Calculations on AgPtCuAl$_{5}$ (P4mm, No. 99) (+1.5% [001] uniaxial strain, lateral dimensions fixed) with WC yield a theoretical E$_{g}$ of 0.00 eV.
Calculations on CaSnTeO$_{6}$ (P312, No. 149) ([1$\bar{1}$00] axis strained uniaxially by +1%) with PBEsol yield a directional harmonic mean hole mass ⟨1/m$_{h}$*⟩⁻¹ of 3.416 m_0, a ΔE vs. the undeformed cell of 0.651 meV atom⁻¹ and a uniaxial stress (+ tensile, − compressive) of 1.686 GPa.